[DFT-HSE06] IrAsTe in Pmn2_1, No. 31: me* = 0.40 mₑ
[DFT-r2SCAN] Sc4Cu4Al4In3Sn in Immm, No. 71: crystal density = 5.864 g/cm^3, mean nearest-neighbour distance = 2.902 Å, length of lattice vector a = 8.242 Å, lattice constant b = 8.274 Å, unit-cell parameter c = 8.348 Å, mean nearest-neighbour (NN) distance of tin for a coordination number of 12 = 2.941 Å
[r2SCAN+SOC] MgAuZn2 in I-4m2, No. 119: DOS within ~0.2 eV of EF = 0.230 states/eV per atom, average band velocity magnitude at EF = 11.06 10⁵ m/s
[DFT-r2SCAN] HfRh2Al5 in I4/mmm, No. 139, neutral aluminum interstitial, calculated in a cell of 40 atoms: DOS within ~0.4 eV of EF = 0.312 states/eV per atom
[r2SCAN+SOC] Mg3Y3PtPd2 in P31m, No. 157, silver substitutional on magnesium, 1-in-9 replacement (remark: doubtful: it includes the strain energy of another functional's geometry): substitutional energy = 0.21 eV
[LDA (VWN)] MnCo in Pmma, (100) surface, 9.7 Å film (remark: doubtful: it includes the strain energy of another functional's geometry): surface energy σ = 3.49 J/m^2
[r2SCAN+rVV10] Co13Au2Ni12 in I4/mmm, No. 139, two widely spaced dopants: DOS within ~0.4 eV of EF = 0.857 states/eV per atom, spin polarization ratio near the Fermi energy = -68.48 %, net spin magnetic moment per cell = 32.57 Bohr magnetons, maximum site-projected spin moment = 1.992 Bohr magnetons
[DFT-PBEsol] BaSrAl4S4Se4 in C222: longitudinal sound velocity vl (polycrystalline) = 4.183 km s⁻¹, polycrystalline shear wave velocity = 2.388 km s⁻¹, Debye temperature (elastic) = 268.1 K
[DFT-r2SCAN] SrCa2O3 in P-3m1, No. 164, indium substitutional on calcium, 1-in-8 replacement: length of lattice vector a = 3.496 Å, unit-cell parameter c = 8.564 Å, mean dopant-site bond length (CN = 6) = 2.493 Å, relative change in mean atomic volume = 0.831 %
[BEEF-vdW] Ir4CoAl5 in P4/mmm, (110) surface, 6.3 Å film: net magnetic moment μ = 0.02 μB/atom
[OFR2] orthorhombic palladium monosilicide: calculated band-gap energy = 0.00 eV; vs measured: band gap = 0 eV (B31, a metal, no gap)
[DFT-r2SCAN] Ag9Cu in P4/mmm, (110) surface, 4.1 Å film: workfunction = 4.43 eV
[DFT-HSE06] HfZr4NbN6 in P3m1, No. 156, hydrogen substitutional on nitrogen (site 6 of 6), 1-in-18 replacement: substitutional energy = 1.63 eV
[DFT-r2SCAN] Rb3KAg2P2 in Pm, neutral K vacancy, 32-atom cell: net spin magnetic moment per cell = 1 Bohr magnetons, maximum site-projected spin moment = 0.099 Bohr magnetons
[DFT-r2SCAN] SrInP in P4/nmm, No. 129, (1 0 0) surface plane, 6.4 Å thick layer: surface energy σ = 0.81 J/m^2
[N12-SX] Al2AsSb in Amm2, No. 38, (0 1 0) surface plane, 8.1 Å thick layer (remark: doubtful: it includes the strain energy of another functional's geometry): surface energy σ = 0.64 J/m^2